Calculated properties

When In3AlNSb3 [Pmm2] (+0.5% biaxial strain in the (001) plane) is calculated with PBE, the lattice constant a is 4.326 Å, the lattice constant b is 4.378 Å, the lattice constant c is 12.20 Å, the density is 5.395 g/cm³, the mean distance to the nearest neighbour is 2.590 Å and the shortest distance from In to its first shell of neighbours is 2.366 Å.

When barium hafnium sulfide [P4mm] is calculated with PBEsol, the lattice constant a is 4.952 Å, the lattice constant c is 4.954 Å, the density is 5.631 g/cm³, the mean distance to the nearest neighbour is 2.671 Å and the shortest distance from Hf to another atom is 2.460 Å.

When rock salt lanthanum monosulfide (1 GPa) is calculated with PBE, the lattice constant a is 5.858 Å, the density is 5.648 g/cm³, the mean distance to the nearest neighbour is 2.929 Å, the shortest distance from S to its first shell of neighbours is 2.929 Å, the longest distance from S to its first shell of neighbours is 2.929 Å and the change in volume is -1.194 %. When LaS (Fm-3m) at ambient pressure is measured, a = 5.85 Å. When LaS (cubic, Fm-3m) at ambient pressure is measured, the density is 5.75 g/cm³.

When VSnSe₄ [P3̄m1] (NSP calculation) is calculated with PBE+D3(BJ), the lattice constant a is 3.603 Å, the lattice constant c is 11.80 Å, the density is 6.076 g/cm³ and the mean distance to the nearest neighbour is 2.606 Å.